- uncharged aqueous species [Ga(C<sub>2</sub>H<sub>6</sub>O<sub>7</sub>P<sub>2</sub>)(OH)(H<sub>2</sub>O)<sub>3</sub>], octahedral, singlet, ligand bound by 2 phosphoryl O, protonated at alcohol O and phosphoryl O ×2; ligand, in any protonation state: 1-hydroxyethane-1,1-diphosphonate: ωB97M-V/SMD//B3LYP-D4 with no outer waters IAO partial charge of Ga 1.30 e, intrinsic atomic orbital charge on the 1-hydroxyethane-1,1-diphosphonate ligand -1.41 e, q<sub>IAO</sub>(OH ligand) -0.48 e, average net charge per water ligand from IAO population analysis 0.20 e, highest IAO charge on any H atom 0.446 e
- 4H-SiC (space group P6<sub>3</sub>mc, no. 186), I<sub>C</sub> center, 4H, hexagonal carbon site, +3 charge state, defect density 1e20 cm⁻³, electron-phonon scattering neglected, isotropic average: HSE06 (partly with r2SCAN force constants) + T-matrix and Boltzmann transport (remark: the same calculation in r2SCAN missed its lab check on dopants that give free carriers; the defect's scattering is probably a little low; from a small supercell, whose images affect the defect strongly) thermal conductivity (lattice part, 200 K) 205 W/m·K, thermal conductivity (lattice part, 400 K) 112 W/m·K, thermal conductivity (lattice part, 600 K) 82.1 W/m·K
- HfO<sub>2</sub> (space group Pca2<sub>1</sub>, no. 29), Mo<sub>Hf</sub> center: HSE zero-phonon line for electron capture in charge state +1 3.53 eV, Franck-Condon shift d<sub>FC</sub> for capture of an electron by a center of charge +1 1.05 eV, avg. phonon energy (e⁻ capture at q = +1) 81 meV, HR factor S, lower limit (e⁻ capture, charge state +1) 13.0, classical CC-diagram barrier to nonradiative electron trapping by a defect of charge +1 1.45 eV, E<sub>em</sub> (radiative e⁻ capture, initial charge +1) 2.47 eV
- the reaction RuCp2* → Ru(cyclo[CCHCHCHCH])(Cp)* + H* on Ru(0001) precovered with 3.8 NH per nm², 1.59 nm² cell: r2SCAN+rVV10//rev-vdW-DF2 (remark: the same calculation in rev-vdW-DF2 missed its lab check on clean surfaces' barriers; any barrier to entering the layer is left out) TS energy vs. gas-phase reactant -0.58 eV